Task: estimate the HSE06 result for Zn-site vanadium in ZnO (charge +1, spin 1, about C3v symmetry, nucleus: V with 4 O at 1.91 to 1.92 Å, part of the defect and with the most spin) (remark: transition-metal guests' couplings missed their lab check; the orbital term is left out, and may be large).
Answer: principal ⁵¹V hyperfine coupling constant of smallest magnitude -99.9 MHz, A(⁵¹V) principal value (second largest in magnitude) -121 MHz, strongest principal component of the vanadium-51 hyperfine coupling -121 MHz and core spin-polarization contribution to A_iso(⁵¹V) -232 MHz